Computed values

Ni3PbPtSi (space group P3m1) / GGA-PBEsol / crystal density: 11.92 g/cm3 / mean nearest-neighbour distance: 2.419 Å / unit-cell edge length a: 4.075 Å / lattice parameter c: 11.75 Å / average distance from the Pb site to its first coordination shell: 2.755 Å
anatase hafnium dioxide (space group I4_1/amd) / r2SCAN meta-GGA / crystal density: 8.430 g/cm3 / mean nearest-neighbour distance: 2.051 Å / unit-cell edge length a: 3.979 Å / lattice parameter c: 10.47 Å / smallest separation between any hafnium atom and another atom: 2.051 Å; vs lab value: HfO2 (phase not stated): density = 10.2 g/cm³